Calculated properties

HISS gives an O vacancy with 2 N in place of 2 O beside it near the interface of amorphous SiO2 on amorphous InGaZnO4 (1.3 Å into the amorphous InGaZnO4 from interface 1) (remark: one site in one model; a metastable level in HSE06; the glass itself may hold the carrier; the defect moves or rebonds away from this site; a nearby site is lower; a lower state of another sort isn't counted; includes a wider rearrangement of the stack; an unsure charge correction; the same calculation in HSE06 missed its lab check) a thermodynamic charge-state transition energy (+5/+4) measured from the valence band top of amorphous InGaZnO$_4$ of 2.86 eV.